Formula & Space group & Case & Functional & Remark & Result \\
\hline
NiPd & - & slab model of the (110) surface, around 8 Å thick, {100} surface in the parent cubic setting & GGA-PBEsol & - & calculated band gap E$_g$ 0.0 eV \\
ilmenite sodium niobate & - & (10$\bar{1}$1)-oriented surface, 17.9 Å thick & MACE-MPA-0 (machine-learned potential) & - & γ$_{surf}$ 0.6 J m-2 \\
Pt2Mo-type VNi$_2$ & - & (001)-oriented surface, 11.3 Å thick & r²SCAN & doubtful: it includes the strain energy of another functional's geometry & γ$_{surf}$ 3.0 J m-2 \\
tetragonal rutile tin dioxide & - & neutral H$_{i}$ defect, supercell size: 24 atoms, chemical potential limit: Sn-rich & GGA-PBEsol & - & defect formation enthalpy ΔH$_f$ 0.5 eV \\
VNbS4 & Pm & sheet, 1 layer & PBE+D3(BJ) & - & near-Fermi-level density of states (DOS, window half-width ≈ 0.2 eV) 0.485 states/eV per atom; spin polarization P close to the Fermi level -22.69 %; maximum spin magnetic moment on a single atom 0.986 Bohr magnetons \\
InScGaAlO$_6$ & Cm, monoclinic & - & HSE06 & - & calculated band gap E$_g$ 4.5 eV \\
zinc thiogallate & R$\bar{3}$m, rhombohedral & 2D sheet, 2-layer slab & HSEsol & - & E$_{vac}$ − E$_{VBM}$ 5.9 eV \\
SnGe2Si3N8 & Pm & - & LDA & - & atomic volume 12 Å³/atom \\